{"compound": "C26H28CdN4O8 (010)", "space_group": "P-1", "system": "top layer H, then a half-occupied layer of H, CH, C2ON, CH (out of CH2), H (out of CH2), C, C, C, C, H, a half-occupied layer of H, CN and H", "method": "r2SCAN+rVV10", "surface energy per unit area [J/m^2]": 0.24}
{"compound": "tetragonal F2HK", "system": "K-site vacancy, at the chemical potential limit most favorable to the defect", "method": "r2SCAN with HSE06 band edges", "remark": "further charges may be stable", "formation energy for E_F in the middle of the band gap [eV]": -0.93}